Task: estimate the DFT-r2SCAN result for NaWO3 (C2/m).
Answer: K0 185 GPa

Q: What does r2SCAN+rVV10 give for P2Te3 (P21/c)?
A: The K0 is 19 GPa.

Q: What does DFT-r2SCAN give for WMo2Fe3Ge3 (P3m1)?
A: The K0 is 224 GPa.

Q: What does DFT-r2SCAN give for Mo2Tc2C3 (P63/mmc)?
A: The K0 is 359 GPa.

Task: estimate the r2SCAN+rVV10 result for Cs2HfO3 (Pnma).
Answer: K0 32 GPa

Task: estimate the r2SCAN+rVV10 result for Cd4ZnS5 (R3m).
Answer: K0 65 GPa

Task: estimate the DFT-r2SCAN result for TlAlW2O8 (P-3m1).
Answer: K0 45 GPa

Experiment gives AgI (F-43m) a bulk modulus of 24.3 GPa (zincblende).
Task: estimate the r2SCAN+rVV10 result for silver(I) iodide (F-43m).
Answer: K0 32 GPa

Task: estimate the DFT-r2SCAN result for PdZn3 (I4/mmm).
Answer: K0 132 GPa

Task: estimate the DFT-r2SCAN result for Li5Mn3N3 (P-62m).
Answer: K0 72 GPa

Q: What does DFT-r2SCAN give for KCuHfS3 (P21/m)?
A: The K0 is 43 GPa.

Task: estimate the DFT-r2SCAN result for La2Si3O9 (P63/m).
Answer: K0 60 GPa

Task: estimate the r2SCAN+rVV10 result for MgInO(PO4) (P-1).
Answer: K0 114 GPa

Q: What does DFT-r2SCAN give for PbLaRhTiO6 (Pc)?
A: The K0 is 190 GPa.

Task: estimate the DFT-r2SCAN result for K4PtO5 (C2).
Answer: K0 31 GPa

Task: estimate the DFT-r2SCAN result for Mg6Cu16Si7 (Fm-3m).
Answer: K0 123 GPa